first transition state in the aqueous oxidation of the Si-Sb bond of SiH2(OH)-SbH2 (a cluster model of antimony-doped silicon) by H2O2 with NH3, 3 further explicit waters, etchant at 1 mol/L, its parts already together, multistep oxidation; at this point: Si-O forms
functional: ωB97M-V/SMD//B3LYP-D4
Si-Sb Wiberg bond order (bond to the leaving group): 0.92
intrinsic atomic orbital charge on the central Si: 0.88 e
intrinsic atomic orbital charge on the leaving Sb: 0.12 e
Si-O Wiberg bond order (forming bond): 0.20

first transition state in the aqueous cleavage of the Si-Sb bond of Si(OH)3-SbH2 (a cluster model of antimony-doped silicon) by OH⁻, 3 further explicit waters, etchant at 1 mol/L, associative path; at this point: Si-O forms
functional: ωB97M-V/SMD//B3LYP-D4
Si-Sb Wiberg bond order (bond to the leaving group): 0.88
intrinsic atomic orbital charge on the central Si: 1.52 e
intrinsic atomic orbital charge on the leaving Sb: 0.09 e
Si-O Wiberg bond order (forming bond): 0.19

intermediate in the aqueous oxidation of the Si-Sb bond of SiF3-SbH2 (a cluster model of antimony-doped silicon) by peracetic acid, 3 further explicit waters, etchant at 1 mol/L, multistep oxidation; at this point: adduct
functional: ωB97M-V/SMD//B3LYP-D4
Si-Sb Wiberg bond order (bond to the leaving group): 0.86
intrinsic atomic orbital charge on the central Si: 1.64 e
intrinsic atomic orbital charge on the leaving Sb: 0.11 e
Si-O Wiberg bond order (new bond): 0.51